Simulation summary

HSE06@PBE run on ZrCaS3 (space group Pnma), (010) face, 5.5 Å slab finished: theoretical band-gap energy = 2.92 eV
GGA-PBE run on In5NAs4 (space group R3m), (11-20) face, 4.2 Å slab finished: theoretical band-gap energy = 1.40 eV
GGA-PBE run on CaHgF4 (space group Cmmm), (100) surface, 10.9 Å film finished: theoretical band-gap energy = 1.79 eV
r²SCAN run on hcp Li (space group P63/mmc), (0001) surface, 10.0 Å film finished: theoretical band-gap energy = 0.00 eV; vs measured: bulk Li (bcc, Im-3m): band gap 0 eV (a metal, no gap)